First-principles data

ordered In<sub>0.5</sub>Al<sub>1.5</sub>O<sub>3</sub> [R3], +1.5% isotropic strain within the (10-10) plane; GGA-PBEsol (remark: doubtful); hole conductivity effective mass (directional harmonic mean): 1.672 m0
GeSn<sub>2</sub>N<sub>4</sub> [P2<sub>1</sub>/m], under uniaxial strain of +1.5% in the [001] direction; GGA-PBEsol (remark: doubtful); hole conductivity effective mass (directional harmonic mean): 3.902 m0
zinc silicon nitride (ZnSiN<sub>2</sub>) [P3m1], under uniaxial strain of +1% in the [0001] direction; GGA-PBE; hole conductivity effective mass (directional harmonic mean): 0.553 m0; strain energy: 0.984 meV per atom; uniaxial tensile stress (negative in compression): 3.313 GPa
monoclinic caustic soda, -1% isotropic strain within the (001) plane; GGA-PBEsol (remark: doubtful); hole conductivity effective mass (directional harmonic mean): 1.286 m0
KBiTi2O6 [Pmm2]; GGA-PBEsol (remark: doubtful); hole conductivity effective mass (directional harmonic mean): 1.531 m0
mercury titanate (HgTiO<sub>3</sub>) [Imma]; PBEsol+U (remark: doubtful); hole conductivity effective mass (directional harmonic mean): 2.116 m0
magnesium silicon arsenide (MgSiAs<sub>2</sub>) [Pna2<sub>1</sub>]; r²SCAN; hole conductivity effective mass (directional harmonic mean): 0.331 m0
WMoS2Se2 [P-3m1], -0.5% uniaxial strain along [1-100]; r²SCAN+D3(BJ); hole conductivity effective mass (directional harmonic mean): 1.129 m0; strain energy: 0.347 meV per atom; uniaxial tensile stress (negative in compression): -1.047 GPa
Li<sub>2</sub>PdH<sub>4</sub> [I4/mmm]; GGA-PBEsol; hole conductivity effective mass (directional harmonic mean): 1.100 m0; VRH shear modulus G: 13.71 GPa; E<sub>Hill</sub>: 36.12 GPa; elastic modulus C<sub>11</sub>: 92.34 GPa; elastic modulus C<sub>12</sub>: 5.88 GPa
LaCuTi<sub>2</sub>O<sub>6</sub> [P4/mmm]; GGA-PBEsol (remark: doubtful); hole conductivity effective mass (directional harmonic mean): 3.661 m0
Sc<sub>2</sub>Ge<sub>2</sub>Te<sub>5</sub> [P-3m1]; GLLB-SC; hole conductivity effective mass (directional harmonic mean): 0.538 m0
ordered InSe<sub>0.5</sub>S<sub>0.5</sub> [P-3m1]; LDA; hole conductivity effective mass (directional harmonic mean): 0.144 m0; VRH shear modulus G: 16.25 GPa; E<sub>Hill</sub>: 41.71 GPa; elastic modulus C<sub>11</sub>: 76.42 GPa; elastic modulus C<sub>12</sub>: 25.85 GPa
ordered LiCl<sub>0.75</sub>Br<sub>0.25</sub> [C2/m], +1.2% isotropic strain within the (010) plane; GGA-PBE (remark: doubtful); hole conductivity effective mass (directional harmonic mean): 1.087 m0
Sr2ZrSnO6 [I4/m]; LAK (remark: doubtful); hole conductivity effective mass (directional harmonic mean): 2.400 m0
Hf2SnSiO8 [I-4m2]; LDA (remark: doubtful); hole conductivity effective mass (directional harmonic mean): 3.433 m0
LuNbP<sub>2</sub>I<sub>2</sub> [Pm], +3% isotropic strain within the (100) plane; PBE+D3(BJ) (remark: doubtful); hole conductivity effective mass (directional harmonic mean): 1.777 m0
Ga3AlP4 [P3m1]; WC; hole conductivity effective mass (directional harmonic mean): 0.284 m0
ferroelectric lithium metaniobate [R3c], at a pressure of 1.5 GPa; GGA-PBE; hole conductivity effective mass (directional harmonic mean): 1.927 m0
K<sub>2</sub>AgFeF<sub>6</sub> [Fm-3m], under uniaxial strain of -2% in the [111] direction; GGA-PBE (remark: not the ground state; doubtful); hole conductivity effective mass (directional harmonic mean): 1.170 m0
In<sub>2</sub>AlN<sub>3</sub> [P3m1], +2% isotropic strain within the (0001) plane; PBEsol+D3; hole conductivity effective mass (directional harmonic mean): 0.257 m0; strain energy: 8.883 meV per atom; average in-plane normal stress (+ tensile, − compressive): 4.911 GPa
YScAl<sub>2</sub>N<sub>4</sub> [Pmm2]; PW91; hole conductivity effective mass (directional harmonic mean): 0.429 m0
ordered Ga<sub>0.75</sub>Al<sub>0.25</sub>N [P3m1], under uniaxial strain of +0.8% in the [0001] direction; PBEsol+D3; hole conductivity effective mass (directional harmonic mean): 0.501 m0; strain energy: 0.779 meV per atom; uniaxial tensile stress (negative in compression): 2.808 GPa
ordered Mg<sub>0.5</sub>Zn<sub>0.5</sub>S<sub>0.5</sub>Se<sub>0.5</sub> [P3m1]; GGA-PBEsol; hole conductivity effective mass (directional harmonic mean): 0.392 m0
ordered MgGe<sub>0.5</sub>Si<sub>0.5</sub>N<sub>2</sub> [Pc]; GGA-PBEsol; hole conductivity effective mass (directional harmonic mean): 1.648 m0
Sn<sub>3</sub>S<sub>5</sub>Se [P3m1], under uniaxial strain of +3% in the [0001] direction; PBE+D3(BJ); hole conductivity effective mass (directional harmonic mean): 0.514 m0; strain energy: 1.247 meV per atom; uniaxial tensile stress (negative in compression): 0.727 GPa
ordered PbZr<sub>0.5</sub>Ti<sub>0.5</sub>O<sub>3</sub> [P4/mmm]; LAK (remark: doubtful); hole conductivity effective mass (directional harmonic mean): 1.706 m0
K<sub>3</sub>As<sub>5</sub>O<sub>9</sub> [P31m]; BLYP; hole conductivity effective mass (directional harmonic mean): 2.048 m0
Si<sub>2</sub>GeO<sub>6</sub> [C2], under uniaxial strain of -0.75% in the [100] direction; GGA-PBE (remark: doubtful); hole conductivity effective mass (directional harmonic mean): 3.550 m0
Sr<sub>2</sub>BiNbO<sub>6</sub> [I4/m]; r²SCAN; hole conductivity effective mass (directional harmonic mean): 0.428 m0
trigonal elemental selenium, +2% [11-20] uniaxial strain, lateral dimensions fixed; PBE+D3(BJ) (remark: doubtful: it relaxed to a cell whose proportions differ from the given one's by over 8%); hole conductivity effective mass (directional harmonic mean): 0.238 m0; strain energy: 0.859 meV per atom; uniaxial tensile stress (negative in compression): 0.624 GPa; vs expt.: unstrained Se (trigonal, P3121): hole mass = 1.4 m_e (density-of-states)
ordered ScGa<sub>0.5</sub>Al<sub>0.5</sub>O<sub>3</sub> [P-6m2], -2% isotropic strain within the (0001) plane; GGA-PBEsol; hole conductivity effective mass (directional harmonic mean): 1.188 m0
GaAl2BAs4 [Pmm2]; LDA; hole conductivity effective mass (directional harmonic mean): 0.200 m0